We ran DFT-r2SCAN on Mn3Al2Hf (P4/mmm, tetragonal) (+5.4% [100]/[001] shear strain) and found that its nearest-neighbor distance averaged over all atoms is 2.629 Å, its shortest center-to-vertex distance in the Hf coordination polyhedron is 2.808 Å and its maximum first-shell bond length around hafnium is 3.287 Å.
We ran DFT-r2SCAN on NiIr (Pm-3m, cubic) (cell parameters taken from IrAl) and found that its nearest-neighbor distance averaged over all atoms is 2.592 Å and its average of the 8 shortest interatomic distances from the Ni site is 2.592 Å.
When Si2GeSn (R3m) (+2.4% biaxial strain in the (0001) plane, other dimensions held) is calculated with DFT-r2SCAN, the nearest-neighbor distance averaged over all atoms is 2.482 Å, the shortest center-to-vertex distance in the Sn coordination polyhedron is 2.600 Å and the maximum first-shell bond length around tin is 2.623 Å.
We ran DFT-r2SCAN on CdCo2P2 (I4/mmm) (+1.5% biaxial strain in the (100) plane, other dimensions held) and found that its nearest-neighbor distance averaged over all atoms is 2.376 Å, its shortest center-to-vertex distance in the P coordination polyhedron is 2.233 Å and its maximum first-shell bond length around phosphorus is 2.269 Å.
When ZrVP (P-62m) (on the lattice of ZrMoP) is calculated with DFT-PBEsol, the nearest-neighbor distance averaged over all atoms is 2.560 Å and the average of the 12 shortest interatomic distances from the V site is 2.816 Å.
We ran DFT-PBEsol on MnLaSi (P4/nmm, tetragonal) (cell parameters taken from LaMnGe) and found that its nearest-neighbor distance averaged over all atoms is 2.617 Å and its average of the 4 shortest interatomic distances from the Si site is 2.393 Å.
When Mg3BN3 (P6_3/mmc, hexagonal) ((0001) plane strained biaxially by +1.5%, remaining dimensions unchanged) is calculated with DFT-HSE06, the nearest-neighbor distance averaged over all atoms is 1.743 Å, the shortest center-to-vertex distance in the N coordination polyhedron is 1.339 Å and the maximum first-shell bond length around nitrogen is 2.071 Å.
We ran DFT-r2SCAN on IrLiAs2O6 (R3, rhombohedral) (remark: doubtful: two programs disagree under PBEsol) and found that its nearest-neighbor distance averaged over all atoms is 1.836 Å, its lattice constant c is 16.45 Å and its average nearest-neighbor distance around As (CN = 6) is 2.192 Å.
When Rb2TeO3 (P321, trigonal) (cell parameters taken from Cs2TeO3) is calculated with DFT-r2SCAN, the nearest-neighbor distance averaged over all atoms is 2.276 Å and the average of the 6 shortest interatomic distances from the Rb site is 3.131 Å.
When Sc2GaP (Cmcm) (+1% biaxial strain in the (001) plane, other dimensions held) is calculated with DFT-r2SCAN, the nearest-neighbor distance averaged over all atoms is 2.569 Å, the shortest center-to-vertex distance in the Ga coordination polyhedron is 2.523 Å and the maximum first-shell bond length around gallium is 3.179 Å.
When In2S2Te (Immm) (on the lattice of Lu2S2Te) is calculated with DFT-r2SCAN, the nearest-neighbor distance averaged over all atoms is 2.714 Å and the average of the 6 shortest interatomic distances from the In site is 2.771 Å.
When Ta3NbCo4Ge4 (P-43m) (+1% uniaxial strain along [110], other dimensions held) is calculated with DFT-HSE06, the nearest-neighbor distance averaged over all atoms is 2.445 Å, the shortest center-to-vertex distance in the Ta coordination polyhedron is 2.445 Å and the maximum first-shell bond length around tantalum is 2.459 Å.
We ran DFT-r2SCAN on InCuZr (P6_3/mmc, hexagonal) (cell parameters taken from ZrAuIn) and found that its nearest-neighbor distance averaged over all atoms is 2.872 Å and its average of the 11 shortest interatomic distances from the Cu site is 3.044 Å.
When PtAg7 (Fm-3m, cubic) (cell parameters taken from Rh7Pt) is calculated with DFT-r2SCAN, the nearest-neighbor distance averaged over all atoms is 2.700 Å and the average of the 12 shortest interatomic distances from the Ag site is 2.700 Å.
We ran DFT-r2SCAN on MgO (+3% [001]/[110] shear strain) and found that its nearest-neighbor distance averaged over all atoms is 2.102 Å, its shortest center-to-vertex distance in the Mg coordination polyhedron is 2.102 Å and its maximum first-shell bond length around magnesium is 2.102 Å.
When Sn3AlLu2O6 (C2/m, monoclinic) (cell parameters taken from Lu2ScSn3O6) is calculated with DFT-PBEsol, the nearest-neighbor distance averaged over all atoms is 2.126 Å and the average of the 6 shortest interatomic distances from the Al site is 1.998 Å.